compound  system  theory  remark  result
clean Si(001)-2×1, with its top three layers of Ge  reaction PH3(g) → PH2* + H* (dissociative adsorption) at the two atoms of one dimer (bare Ge and bare Ge), 2.36 nm² cell  transition-state theory on r2SCAN+rVV10  this method missed its lab check on barriers  log10(k/s⁻¹) from the adsorbed state at 800 °C 8.3; log10(k/s⁻¹) from the adsorbed state at 1000 °C 8.9
amorphous InGaZnO4 with 6.9 OH per nm²  reaction O-H* + O-WF5* → (O)2WF4* + HF (later ligand exchange; following O-H* + WF6 → O-WF5* + HF; the grafted W is bonded to one O and one OH of the surface), 1.16 nm² cell  transition-state theory on r2SCAN+rVV10  this method missed its lab check on barriers; one patch of a glass that a learned potential made  base-10 logarithm of the barrier-crossing rate constant in s⁻¹ at 100 °C 2.0; base-10 logarithm of the barrier-crossing rate constant in s⁻¹ at 200 °C 4.4; base-10 logarithm of the barrier-crossing rate constant in s⁻¹ at 300 °C 5.9; base-10 logarithm of the barrier-crossing rate constant in s⁻¹ at 400 °C 6.9
hydroxylated α-Al₂O₃(0001) surface (15.3 bridging OH/nm²)  etch step *Al + *OH + HF(g) + NH3(g) → *Al-F + H2O(g) + NH3(g) (HF turning OH into H2O, with NH3 as the proton's relay), in-plane supercell area: 1.37 nm2  transition-state theory on ωB97M-V//r2SCAN+rVV10  not checked against measurements; a lower path may exist; a surface atom is also pulled from its site; the products lie above the transition state  log10(k/s⁻¹) from the adsorbed state at 25 °C -16.4; log10(k/s⁻¹) from the adsorbed state at 250 °C -4.4; log10(k/s⁻¹) from the adsorbed state at 600 °C 1.9
Ge(100)-(2×1), with one H on each dimer atom  etch step (*Ge)2(*GeH)GeH + HF(g) + H2O(g) → (*Ge)2(*GeH)GeF + H2(g) + H2O(g) (HF replacing H, with H2O as the proton's relay), 1.28 nm² cell  transition-state theory on HSE06-D3(BJ)//r2SCAN+rVV10 with a ωB97M-V cluster correction  r2SCAN+rVV10 missed its lab check on barriers  log10(k/s⁻¹) for barrier crossing from the adsorbed state at 25 °C -16.0; log10(k/s⁻¹) for barrier crossing from the adsorbed state at 250 °C -3.9; log10(k/s⁻¹) for barrier crossing from the adsorbed state at 600 °C 2.5
hydroxylated α-cristobalite SiO₂(101) with 4.9 single silanols per nm²  reaction O-SiH(NMe2)2* → O-SiH(NMeCH2)* + HNMe2 (hydrogen transfer between ligands; following O-H* + SiH(NMe2)3 → O-SiH(NMe2)2* + HNMe2; the grafted Si is bonded to one O of the surface), 1.63 nm² simulation cell  transition-state theory on HSE06-D3(BJ)//r2SCAN+rVV10  not checked against measurements; a lower path may exist  base-10 logarithm of the barrier-crossing rate constant in s⁻¹ at 100 °C -21.1; base-10 logarithm of the barrier-crossing rate constant in s⁻¹ at 200 °C -14.0; base-10 logarithm of the barrier-crossing rate constant in s⁻¹ at 300 °C -9.4; base-10 logarithm of the barrier-crossing rate constant in s⁻¹ at 400 °C -6.1
β-Si₃N₄(0001) substrate with reactive-site densities of 6.0 NH₂/nm² and 6.0 NH/nm²  reaction N-H* + WF6 → N-WF5* + HF (first ligand exchange), 1.50 nm² simulation cell  transition-state theory on ωB97M-V//r2SCAN+rVV10  r2SCAN+rVV10 missed its lab check on barriers; other bonds change too  log10(k/s⁻¹) from the adsorbed state at 300 °C 4.4; log10(k/s⁻¹) from the adsorbed state at 400 °C 5.7
unpassivated, adsorbate-free Si(001) surface, 2×1  reaction SiCl4(g) → SiCl3* + Cl* (dissociative adsorption; the two halves go to the two atoms of one dimer) at whichever two nearby dimer atoms give the lowest path (bare Si and bare Si), 2.36 nm² simulation cell  transition-state theory on r2SCAN+rVV10  this method missed its lab check on barriers  log10(k/s⁻¹) from the adsorbed state at 800 °C 10.6; log10(k/s⁻¹) from the adsorbed state at 1000 °C 10.8
clean Si(001)-2×1 with −3.0% in-plane biaxial strain  reaction P (adatom) + Si (top layer) → P (top layer) + Si (adatom) (an adatom's exchange into the top layer), 2.22 nm² simulation cell  transition-state theory on RPBE//r2SCAN+rVV10  not checked against measurements  base-10 logarithm of the barrier-crossing rate constant in s⁻¹ at 400 °C 6.1; base-10 logarithm of the barrier-crossing rate constant in s⁻¹ at 600 °C 7.7; base-10 logarithm of the barrier-crossing rate constant in s⁻¹ at 800 °C 8.7; base-10 logarithm of the barrier-crossing rate constant in s⁻¹ at 1000 °C 9.4
clean (10-10) face of GaN in which one aluminum atom occupies the nearest like surface site sharing no bond with the reaction site  reaction NH3(g) → NH2* + H* (dissociative adsorption; NH2 goes to the Ga atom and H to the N atom) at two bonded surface atoms (bare Ga and bare N), 1.32 nm² simulation cell  transition-state theory on r2SCAN+rVV10  this method missed its lab check on barriers; a higher saddle may lie on the way; the adsorbed state is at another site  log10(k/s⁻¹) from the adsorbed state at 700 °C 7.6; log10(k/s⁻¹) from the adsorbed state at 900 °C 8.6; log10(k/s⁻¹) from the adsorbed state at 1100 °C 9.3
H-terminated Si₀.₇₅Ge₀.₂₅(001)-(2×1) apart from the reaction site  reaction Cl* + H* → HCl(g) (recombinative desorption) at neighbouring atoms of two dimers in one row (Si-Cl and Si-H), 2.41 nm² simulation cell  transition-state theory on HSE06-D3(BJ)//r2SCAN+rVV10 with a ωB97M-V cluster correction  r2SCAN+rVV10 missed its lab check on barriers; a lower path may exist; one random arrangement of the alloy; the saddle may be that of another motion  base-10 logarithm of the barrier-crossing rate constant in s⁻¹ at 400 °C -9.7; base-10 logarithm of the barrier-crossing rate constant in s⁻¹ at 600 °C -4.1; base-10 logarithm of the barrier-crossing rate constant in s⁻¹ at 800 °C -0.6; base-10 logarithm of the barrier-crossing rate constant in s⁻¹ at 1000 °C 1.9